Computed values

At the r²SCAN level, an O atom (bonded to 2 In and 1 Ga; 2.14 Å from the defect) at two interstitial H from a split H2 (charge 0; as one H on metal and a hydroxyl; the metals nearest to either H are In at 1.8 Å, Ga at 2.3 Å, In at 2.7 Å, In at 2.7 Å and In at 2.8 Å) in a-InGaO (In:Ga = 1:1) (remark: not checked against measurements; a learned potential made the glass; with the core hole its sign may differ) shows an initial-state oxygen 1s core-electron binding energy minus its mean value in the film without defects of -0.05 eV and an initial-state contribution to the O 1s binding energy shift, referenced to the same atom with no defect present of 0.22 eV.

At the r²SCAN level, an In atom (bonded to 4 O; 2.86 Å from the defect) at an O vacancy with one H 2.7 Å away (charge -1; as H on metal; the missing O was bonded to 1 In, 1 Ga and 1 Zn; the metals nearest to the vacant site are Zn at 1.8 Å, In at 1.8 Å, In at 2.8 Å, In at 2.9 Å and Ga at 3.1 Å) in amorphous In-Ga-Zn oxide (In:Ga:Zn = 4:2:3) (remark: not checked against measurements; a learned potential made the glass; metals trap two of the electrons, and in HSE06 such forms are almost never as stable as charge +1; without the cell's charged background, about 0.2 eV higher per unit of positive charge; with the core hole its sign may differ) shows an initial-state indium 1s core-electron binding energy minus its mean value in the film without defects of 0.32 eV and an initial-state contribution to the In 1s binding energy shift, referenced to the same atom with no defect present of -0.04 eV.

According to PBEsol on r²SCAN geometries, vacancy-mediated rhodium diffusion in NiSi [Pnma] (on Ni's site, paired with a vacancy of Ni, axes b < a < c, rich limits set by the pure elements or spontaneous vacancies, ignoring other compounds) (remark: the same calculation in r2SCAN missed its lab check; diffusion in real samples may be far faster) has a diffusion activation energy at the equilibrium vacancy concentration under Ni-rich conditions of 4.52 eV and a diffusion activation energy at the equilibrium vacancy concentration under Si-rich conditions of 3.34 eV.

According to harmonic transition-state theory on optB88-vdW//rev-vdW-DF2, N₂H₄(ads) → NH₂NH(ads) + H(ads) on Ru(0001) at a C₂H₅ precoverage of 5.9 nm⁻² (1.02 nm² cell) (remark: the same calculation in rev-vdW-DF2 missed its lab check on clean surfaces' barriers; any barrier to entering the layer is left out) has a log10(sr) at 300 °C, with sr the reactive sticking coefficient without blocking by the layer of -4.2.